Computed values

compound; space group; system; theory; remark; site-projected net spin of p character (PAW sphere) [electrons]
quartz (SiO2); P3221; nearest-neighbor Al_{Si}–Sn_{Si} pair, charge +1, spin 1, about C1 symmetry, nucleus: O with 1 Si at 1.60 Å and 1 Al at 1.67 Å, 2.74 Å from the atom with the most spin; HSE; HSE06, which gave the structure, may spread the hole too far; 0.085
monoclinic ZrO2; P21/c; Ga on Zr's site next to Ta on Zr's site, charge +1, spin 1/2, about C1 symmetry, nucleus: O with 3 Zr at 2.04 to 2.18 Å, 2.93 Å from the atom with the most spin; HSE; a lower, rearranged state exists; 0.021
HfSiO4; I41/amd; Al on Si's site next to P on Si's site, charge -1, spin 1/2, about C1 symmetry, nucleus: O with 1 P at 1.69 Å and 2 Hf at 2.11 to 2.17 Å, 1.69 Å from the atom with the most spin; HSE; this charge is never the stable one; 0.124
periclase (MgO); -; Rh_{Mg} center, charge -1, spin 1, about Oh symmetry, nucleus: O with 5 Mg at 1.97 to 2.09 Å and 1 Rh at 2.28 Å, 2.28 Å from the atom with the most spin, mean of 6 alike; HSE; -; 0.044
α-Al2O3; R-3c; Na on Al's site, charge 0, spin 1, about C1 symmetry, nucleus: O with 4 Al at 1.84 to 2.05 Å, 2.77 Å from the atom with the most spin; HSE; -; 0.019
hafnium zirconium oxide (HfZrO4); Pc; nearest-neighbor Al_{Zr}–N_{O} pair, polar orthorhombic phase, Hf and Zr in alternate (001) planes, charge -1, spin 1/2, on the O site with 1 Hf and 2 Zr at a mean 2.11 Å, about C1 symmetry, nucleus: O with 1 Al at 2.01 Å, 1 Zr at 2.01 Å and 1 Hf at 2.12 Å, 2.64 Å from the atom with the most spin; HSE; -; 0.018
cubic BN; -; Fe_{B} center, charge -1, spin 2, about D2d symmetry, nucleus: N with 4 B at 1.54 to 1.57 Å, 3.98 Å from the atom with the most spin, mean of 4 alike; HSE; -; 0.005
monoclinic HfO2; P21/c; interstitial Ag, charge 0, spin 1/2, about C1 symmetry, nucleus: O with 4 Hf at 2.06 to 2.38 Å and 1 Ag at 2.32 Å, 2.32 Å from the atom with the most spin; HSE; this charge is never the stable one; 0.043
hexagonal La2O3; P-3m1; Mn on La's site, charge -1, spin 5/2, about C3v symmetry, nucleus: O with 5 La at 2.43 to 2.81 Å, 3.4 Å from the atom with the most spin, mean of 3 alike; HSE; -; 0.007
rutile (TiO2); -; Ni_{Ti} center, charge +1, spin 1/2, about C1 symmetry, nucleus: O with 1 Ni at 1.85 Å and 2 Ti at 2.19 to 2.24 Å, with the most spin; HSE; "this charge is never the stable one; the ground state is unsure"; 0.740
wurtzite ZnO; P63mc; S on O's site next to a vacancy of O, charge +1, spin 1/2, about Cs symmetry, nucleus: O with 4 Zn at 1.93 to 2.00 Å, 1.93 Å from the atom with the most spin, mean of 2 alike; HSE; this charge is never the stable one; 0.021
alpha-quartz GeO2; P3121; Al on Ge's site next to interstitial H, charge +1, spin 1/2, about C1 symmetry, nucleus: O with 1 Al at 1.82 Å and 1 Ge at 1.83 Å, with the most spin; HSE; HSE06, which gave the structure, may spread the hole too far; 0.639
hexagonal GaN; -; nearest-neighbor Fe_{Ga}–Li_{Ga} pair, charge +1, spin 3, about Cs symmetry, nucleus: Li with 4 N at 1.97 to 2.20 Å, part of the defect, 3.09 Å from the atom with the most spin; HSE; may be spin-contaminated; 0.007
wurtzite AlN; -; nearest-neighbor Hf_{Al}–Li_{Al} pair, charge 0, spin 1/2, about C1 symmetry, nucleus: N with 4 Al at 1.88 to 1.90 Å, 2.89 Å from the atom with the most spin; HSE; -; 0.036
antiferrodistortive SrTiO3; -; Os_{Ti} center, charge +1, spin 3/2, about C1 symmetry, nucleus: O with 1 Os at 1.95 Å, 1 Ti at 2.00 Å and 2 Sr at 2.69 to 2.78 Å, 1.95 Å from the atom with the most spin; HSE; some of the distortion may be the host's own; 0.087
rutile SnO2; P42/mnm; nearest-neighbor Al_{Sn}–Ta_{Sn} pair, charge +1, spin 1/2, about Cs symmetry, nucleus: O with 1 Al at 1.93 Å and 2 Sn at 2.10 Å, 2.7 Å from the atom with the most spin, mean of 2 alike; HSE; -; 0.040